[HISS] Mg3RhAl3Si2(10-10) surface (space group P-62m, No. 189), d_slab = 11.6 Å: theoretical band gap E_g = 0.00 eV
[HSE06] ordered Cd0.5Hg0.5S0.625Te0.375 (space group Pm, No. 6), point defect Bi_Te (site 1 of 3), substituted fraction x = 1/6 (remark: doubtful): total spin moment m_s of the cell = 0.500 μB, largest atomic spin magnetic moment = 0.143 μB
[r²SCAN] Ta2GaC MAX phase (space group P63/mmc), Y substituting for Ta, 1 in 16: substitution energy E_sub = 0.30 eV
[r²SCAN] BaCaNi(010) surface (space group P21/m, No. 11), d_slab = 10.4 Å: work function φ = 2.48 eV